formula; case; theory; remark; result
gaseous CoMe(CO)4; name: tetracarbonyl(methyl)cobalt; PBE0-D3(BJ)//ωB97X-D3(BJ); not checked against measurements; vertical detachment energy of the rearranged negative ion 2.45 eV
gaseous Rh(PF3)4; name: tetrakis(trifluorophosphine)rhodium; B2GP-PLYP-D3(BJ)//ωB97X-D3(BJ); "not checked against measurements; an electronic state is unsure"; anion vertical electron detachment energy (VEDE) 5.26 eV
gaseous GeH2MeCl; name: chloro(methyl)germane; PBE0-D3(BJ)//ωB97X-D3(BJ); "not checked against measurements; the ion is at best metastable"; anion vertical electron detachment energy (VEDE) 2.08 eV
gaseous InMe2(dmp); name: (3-dimethylaminopropyl)dimethylindium (DADI); ωB97M-V//ωB97X-D3(BJ); "not checked against measurements; the ion is at best metastable"; vertical detachment energy of the rearranged negative ion 1.07 eV
gaseous Co(NMe2); name: (dimethylamido)cobalt; CCSD(T)//ωB97X-D3(BJ); not checked against measurements; anion vertical electron detachment energy (VEDE) 1.31 eV
gaseous IrCp(CO); name: carbonyl(cyclopentadienyl)iridium; ωB97M-V//ωB97X-D3(BJ); not checked against measurements; anion vertical electron detachment energy (VEDE) 1.76 eV
gaseous Zr(NEtMe)2; name: bis(ethylmethylamido)zirconium; r2SCAN-D4//ωB97X-D3(BJ); not checked against measurements; anion vertical electron detachment energy (VEDE) 0.31 eV
gaseous HfCp2; name: bis(cyclopentadienyl)hafnium; PBE0-D3(BJ)//ωB97X-D3(BJ); "not checked against measurements; more diffuse functions might bind the anion more"; anion vertical electron detachment energy (VEDE) 0.26 eV
gaseous RhCl(NH2); name: amidochlororhodium; r2SCAN-D4//ωB97X-D3(BJ); not checked against measurements; anion vertical electron detachment energy (VEDE) 2.31 eV
gaseous Ni(O)H; name: hydridooxonickel; PBE0-D3(BJ)//ωB97X-D3(BJ); not checked against measurements; anion vertical electron detachment energy (VEDE) 2.68 eV
gaseous CH2(SiCl3)2; name: bis(trichlorosilyl)methane; PBE0-D3(BJ)//ωB97X-D3(BJ); not checked against measurements; anion vertical electron detachment energy (VEDE) 2.97 eV
gaseous RuOBr; name: bromooxoruthenium; PBE0-D3(BJ)//ωB97X-D3(BJ); "not checked against measurements; an electronic state is unsure"; anion vertical electron detachment energy (VEDE) 3.04 eV